Simulation summary

compound & space group & system & method & remark & result \\
\hline
reaction SiCl2N(CH3)2* → SiClN(CH3)2* + Cl* on Si-terminated ZrSi2(021) (axes c < a < b) & - & - & optB88-vdW//rev-vdW-DF2 & not checked against measurements & ΔE_rxn (species adsorbed separately) -0.50 eV \\
elemental silicon (Si) & - & aluminum interstitial defect, charge +1, no free-carrier scattering & HSE06 (partly with r²SCAN force constants) + T-matrix and Boltzmann transport & the same calculation in r2SCAN missed its lab check on dopants that give free carriers; from a small supercell, whose images affect the defect strongly & κ_ph (T = 300 K, n_def = 1 × 10¹⁷ cm⁻³) 174 W/m·K; phononic thermal conductivity at 300 K with 1 × 10¹⁸ defects per cubic centimeter 172 W/m·K; κ_lat(300 K) at a defect concentration of 1×10¹⁹ cm⁻³ 160 W/m·K; κ_L at 300 K with 1 × 10²⁰ defects/cm³ 112 W/m·K; phononic thermal conductivity at 300 K with 1 × 10²¹ defects per cubic centimetre 54.4 W/m·K \\
the reaction CH2NH2* → CH2* + NH2* on Si/Ti-terminated C54-TiSi2(131) (axes a < b < c) & - & - & r²SCAN+rVV10//rev-vdW-DF2 & the same calculation in rev-vdW-DF2 missed its lab check & activation barrier relative to the adsorbed reactant 0.91 eV \\
monoclinic ZrO2 & P21/c & interstitial F next to interstitial H, charge -1, spin 1/2, about C1 symmetry, nucleus: F with 3 Zr at 2.11 to 2.48 Å and 2 O at 2.26 to 2.27 Å, part of the defect, 3.43 Å from the atom with the most spin & PBEsol on HSE06 geometries & this charge is never the stable one; in a test radical the isotropic part was over 25% off the all-electron value & a_iso(¹⁹F) 3.39 MHz; anisotropic hf coupling A_aniso of ¹⁹F (A∥ = A_iso + 2A_aniso) 2.94 MHz \\
(CH3)3SiCl adsorbed on the clean GaAs(110) surface & - & coverage 0.74 per nm², intact & r²SCAN+rVV10 & - & energy cost of deforming the surface to its adsorbed geometry 0.06 eV; deformation energy of the adsorbate 0.07 eV; interaction energy between the distorted adsorbate and distorted surface -0.74 eV; nonlocal vdW term of the adsorption energy -0.34 eV \\
a-Al2O3 with an OH site density of 7.2 sites/nm² & - & reaction O-H* + MoCl5 → O-MoCl4* + HCl at a full inhibitor layer of iodoethane (bound by EtI + H* → C2H5* + HI; 4.5 per nm²), less one molecule per cell,, 1.11 nm² cell, gas at 10 Pa & transition-state theory on optB88-vdW//r²SCAN+rVV10 & not checked against measurements; one patch of a glass that a learned potential made; the slab has a lower form; with estimated vibrations & Arrhenius activation energy referenced to the adsorbed state at 400 °C 0.66 eV; log10 of the forward rate constant from the adsorbed state (s⁻¹) at 400 °C 6.7; common logarithm of the rate coefficient for the reverse process (per second) at 400 °C 7.4; log10 of the reactive sticking probability at 400 °C -4.4 \\
N at the symmetric tilt GB in hcp Ru with boundary plane (10-13) and tilt axis [1-210] & - & 1.5 solute atoms per nm² & DFT (PBEsol) & the same calculation in r2SCAN missed its lab check & segregation energy at the most favorable segregation site, referenced to the lowest-energy bulk Ru site (negative means segregation is favorable) -1.34 eV \\
tetragonal (P42/nmc) ZrO2 with Sn on 25% of the cation sites & - & stress-free, one quasi-random Zr24Sn8O64 cell & DFT (PBEsol) & the same calculation in r2SCAN+rVV10 missed its lab check; the tetragonal cell is distorted, and is tetragonal only on average & total energy relative to the ferroelectric orthorhombic phase (Pca21) 12.6 meV per formula unit \\
reaction CH3N(C)CH2CNCH2* + O* → CH3N(C)CH2CNCH* + OH* on the Ni(111) surface & - & - & harmonic transition-state theory on rev-vdW-DF2 & this method missed its lab check on barriers & log10 of the forward rate constant in site⁻¹ s⁻¹ at 200 °C and unit coverages -0.3; log10 of the forward rate constant in site⁻¹ s⁻¹ at 300 °C and unit coverages 2.1; log10 of the forward rate constant in site⁻¹ s⁻¹ at 400 °C and unit coverages 3.8; log₁₀(k_−1/s⁻¹), reverse step, per site with θ = 1 for each reacting adsorbate, T = 300 °C 2.4 \\
amorphous InGaO_x (In/Ga = 2/1) & - & O atom (bonded to 3 In and 1 Ga; 3.59 Å from the defect) at an O vacancy (charge +2; the missing O was bonded to 1 In and 2 Ga; nearest metals Ga at 2.3 Å, Ga at 2.4 Å, In at 2.4 Å, Ga at 3.1 Å and Ga at 3.1 Å) & r2SCAN meta-GGA & such values missed their lab check; a learned potential made the glass; the structure isn't a minimum in HSE06; includes a lasting rearrangement of the glass & ¹⁷O C_Q 3.07 MHz; quadrupolar asymmetry 0.35 \\
gaseous WHF⁻ & - & quartet, anion of: fluorohydridotungsten & B2GP-PLYP-D3(BJ)//ωB97X-D3(BJ) & a ground state's spin is unsure & E(sextet) − E(quartet) 0.13 eV \\
ZnInGaO4 & R3m & Cr on In's site & HSE06 hybrid DFT & this charge state isn't settled & nearest-neighbour distance d_NN of Cr (neighbour: O), charge +1 1.92 Å; Cr displacement from the ideal lattice site, charge state +1 0.00 Å; nearest-neighbour distance d_NN of Cr (neighbour: O), charge 0 2.04 Å; Cr displacement from the ideal lattice site, charge state 0 0.01 Å \\